NaSrBiO3 (space group P21/c)
functional: r2SCAN+rVV10
bulk modulus: 47 GPa

FeInV2O8 (space group Pnnm)
functional: r2SCAN+U
bulk modulus: 95 GPa

MgHgS2 (space group I-42d)
functional: r²SCAN
bulk modulus: 59 GPa

YTh2CN2 (space group P-3m1)
functional: r²SCAN
bulk modulus: 165 GPa

PaHgF₇ (space group P2₁/m, no. 11)
functional: r2SCAN+rVV10
bulk modulus: 59 GPa

Al₄Rb₅Si₄ (space group Cmmm, no. 65)
functional: GGA-PBEsol
bulk modulus: 7 GPa

PaSr₂N₃ (space group C2/m, no. 12)
functional: r²SCAN
bulk modulus: 119 GPa

ZnAl2SnP4 (space group I-42m)
functional: r²SCAN
bulk modulus: 82 GPa

VMgO₂ (space group R3̄m, no. 166)
functional: r²SCAN
bulk modulus: 178 GPa

Be₂Zr₃Si₂Sb₂ (space group P3̄m1, no. 164)
functional: r²SCAN
bulk modulus: 112 GPa

MoAgO₃ (space group R3̄c, no. 167)
functional: r²SCAN
bulk modulus: 191 GPa

Sc₂Pd₂Se₃ (space group R3̄m, no. 166)
functional: r²SCAN
bulk modulus: 92 GPa

Li3Ca2PN4 (space group P-3m1)
functional: r²SCAN
bulk modulus: 90 GPa

Pb₆Cu₆Nb₉O (space group Immm, no. 71)
functional: r2SCAN+U
bulk modulus: 71 GPa

Re₂CaO₈ (space group P3̄m1, no. 164)
functional: r2SCAN+rVV10
bulk modulus: 29 GPa

Ag₂Ru₂ZrY₂ (space group I4/mmm, no. 139)
functional: r²SCAN
bulk modulus: 116 GPa

Al₃MnTa₂ (space group P6₃/mmc, no. 194)
functional: r²SCAN
bulk modulus: 161 GPa

Ta₁₀Te₅Se₁₃ (space group Cm, no. 8)
functional: r2SCAN+rVV10
bulk modulus: 64 GPa

Ga₂InZn₂As₃Te₂ (space group Imm2, no. 44)
functional: r2SCAN+rVV10
bulk modulus: 61 GPa

Zn₃CuS₄ (space group I4̄2m, no. 121)
functional: r²SCAN
bulk modulus: 80 GPa

Ba3PbBi4O12 (space group P1)
functional: r²SCAN
bulk modulus: 96 GPa

TiSb₂O₈H₂ (space group C2/m, no. 12)
functional: r2SCAN+rVV10
bulk modulus: 110 GPa

MoWB₂ (space group I4₁md, no. 109)
functional: r²SCAN
bulk modulus: 344 GPa

Mg4ZnO5 (space group I4/m)
functional: r2SCAN+rVV10
bulk modulus: 175 GPa